Calculated properties

compound & space group & theory & result \\
\hline
BaMg2Zn3 & Cmcm, No. 63 & r2SCAN & crystal density 4.46 g cm⁻³; formation energy ΔE_cp relative to the most competing phases 11 meV atom⁻¹; cohesive energy 1.82 eV per atom; DOS at the Fermi level 0.50 per eV per atom \\
AgAl47Sc16 (101) & I4/mmm, No. 139 & r2SCAN & surface energy 1.4 J/m2 \\